Computed values

Task: estimate the r²SCAN result for NbRh2Zn (space group I4/mmm).
Answer: lowest optical phonon frequency at Γ (imaginary shown as negative) 152.3 cm⁻¹

Task: estimate the r²SCAN result for Cd<sub>2</sub>HgTe<sub>3</sub> (space group Cmc2<sub>1</sub>, No. 36).
Answer: lowest optical phonon frequency at Γ (imaginary shown as negative) 21.80 cm⁻¹, mean phonon thermal conductivity κ<sub>ph</sub> at a temperature of 300 K 1.250 W m⁻¹ K⁻¹ and lattice thermal conductivity (κ<sub>xx</sub> + κ<sub>yy</sub> + κ<sub>zz</sub>)/3 at 300 K with one isotope per element 1.253 W m⁻¹ K⁻¹

Task: estimate the PET-MAD-S 1.6+D3(BJ) (machine-learned potential) result for Fr<sub>2</sub>TlGaCl<sub>6</sub> (space group Fm-3m, No. 225).
Answer: lowest optical phonon frequency at Γ (imaginary shown as negative) 38.17 cm⁻¹

Q: What does PBEsol give for Li<sub>2</sub>PdH<sub>6</sub> (space group Fm-3m, No. 225)?
A: The lowest optical phonon frequency at Γ (imaginary shown as negative) is 210.1 cm⁻¹, the one-third of the trace of the high-frequency dielectric tensor is 5.034, the static refractive index n(0) averaged over directions is 2.244 and the birefringence (n<sub>e</sub> − n<sub>o</sub>) is 0.000.

Q: What does LDA give for VMo (space group Fd-3m)?
A: The lowest optical phonon frequency at Γ (imaginary shown as negative) is 241.8 cm⁻¹.

Task: estimate the HISS result for NbPd<sub>2</sub>Al (space group P4/mmm, No. 123).
Answer: lowest optical phonon frequency at Γ (imaginary shown as negative) 117.5 cm⁻¹

Task: estimate the PBEsol result for Ga2AlBN4 (space group P-42m).
Answer: lowest optical phonon frequency at Γ (imaginary shown as negative) 199.7 cm⁻¹, one-third of the trace of the high-frequency dielectric tensor 5.543, static refractive index n(0) averaged over directions 2.354 and birefringence (n<sub>e</sub> − n<sub>o</sub>) 0.034

Task: estimate the SevenNet-l3i5 (machine-learned potential) result for Nb<sub>5</sub>Cr (space group Cmmm, No. 65) (biaxially strained by -3.6% in the (010) plane).
Answer: lowest optical phonon frequency at Γ (imaginary shown as negative) 87.61 cm⁻¹

Task: estimate the PBEsol result for HgZnTe2 (space group P3m1).
Answer: lowest optical phonon frequency at Γ (imaginary shown as negative) 18.45 cm⁻¹

Q: What does r²SCAN give for RuAu<sub>3</sub> (space group Cmmm, No. 65)?
A: The lowest optical phonon frequency at Γ (imaginary shown as negative) is 37.96 cm⁻¹.

Q: What does MACE-MPA-0 (machine-learned potential) give for NaLa2InTe4 (space group P2/m)?
A: The lowest optical phonon frequency at Γ (imaginary shown as negative) is 36.07 cm⁻¹.

Task: estimate the PBEsol result for La<sub>3</sub>AlO (space group Pm-3m, No. 221).
Answer: lowest optical phonon frequency at Γ (imaginary shown as negative) 88.59 cm⁻¹